Simulation summary

| Compound | Space group | Case | Functional | Remark | Surface energy per unit area [J m-2] |
|---|---|---|---|---|---|
| (001)-oriented Ag2Au8Cr surface | P-1, #2 | 7.6 Å thick film | HISS | not the ground state; doubtful: it includes the strain energy of another functional's geometry | 1.09 |
| PdAu2 | R-3m | (10-11) surface, 8.6 Å film | DFT (PBEsol) | - | 1.52 |
| Mg3PdAu | Cmcm | (110) surface, 9.0 Å film | DFT (PBEsol) | - | 1.15 |
| (001)-oriented CuTiB surface | Cmcm, #63 | 4.5 Å thick film | DFT (r2SCAN) | - | 2.89 |
| (100)-oriented Ga2BAs2Sb surface | Imm2, #44 | 3.9 Å thick film | DFT (r2SCAN) | - | 0.58 |
| (100)-oriented NiZr4Ge surface | I422, #97 | 9.7 Å thick film | HSEsol | doubtful: it includes the strain energy of another functional's geometry | 2.25 |
| (001)-oriented beta-SnLi surface | - | 17.1 Å thick film | PET-MAD-S 1.6 (machine-learned potential) | - | 0.66 |
| U2PN2 | P-3m1 | (10-11) surface, 11.6 Å film | DFT (PBEsol) | - | 2.11 |
| (100)-oriented CoVSrP2 surface | I-4m2, #119 | 3.8 Å thick film | WC | doubtful: it includes the strain energy of another functional's geometry | 1.57 |
| (100)-oriented Al5Ti2 surface | C2/m, #12 | 5.7 Å thick film | DFT (r2SCAN) | - | 1.95 |
| (110)-oriented AlCu2Mn Heusler alloy surface | Fm-3m, #225 | 8.3 Å thick film | DFT (r2SCAN) | - | 1.58 |
| vacancy-ordered double perovskite potassium hexachlorotitanate(IV) | Fm-3m, #225 | (111) slab, 16.9 Å thick film | TM | doubtful: it includes the strain energy of another functional's geometry | 0.10 |
| (100)-oriented Ga2Au2Y surface | I4/mmm, #139 | 4.0 Å thick film | DFT (r2SCAN) | - | 1.13 |
| (100)-oriented Mo2WNb surface | Immm, #71 | 7.9 Å thick film | DFT (PBEsol) | - | 3.72 |
| (10-11)-oriented yttrium orthoscandate surface | R-3, #148 | 9.1 Å thick film | DFT (r2SCAN) | - | 1.83 |
| (010)-oriented barium magnesium tetrafluoride surface | Cmcm, #63 | 14.4 Å thick film | DFT-LDA | doubtful: it includes the strain energy of another functional's geometry | 0.37 |
| TiSnS3Se | Imm2 | (110) surface, 15.1 Å film | r2SCAN+SOC | doubtful: it includes the strain energy of another functional's geometry | 0.29 |
| (100)-oriented SnCs2Cl3Br surface | I4mm, #107 | 13.7 Å thick film | PBEsol+D3 | doubtful: it includes the strain energy of another functional's geometry | 0.24 |
| Ba2IrNiZn6 | R-3m | (11-20) surface, 6.6 Å film | DFT-LDA | doubtful: it includes the strain energy of another functional's geometry | 1.39 |
| (11-20)-oriented AuAgK2Te2 surface | P-6m2, #187 | 4.7 Å thick film | MACE-MPA-0 (machine-learned potential) | - | 0.26 |
| KNCO | R3m | (11-20) surface, 12.5 Å film | r2SCAN+rVV10 | - | 0.24 |
| (110)-oriented InAgAu surface | I4mm, #107 | 15.2 Å thick film | DFT (r2SCAN) | - | 0.48 |
| (10-10)-oriented AuAg3Se2 surface | R32, #155 | 4.2 Å thick film | MS-B86bl | doubtful: it includes the strain energy of another functional's geometry | 0.05 |
| (11-20)-oriented GaB3N3P surface | P3m1, #156 | 7.2 Å thick film | optPBE-vdW | doubtful: it includes the strain energy of another functional's geometry | 0.04 |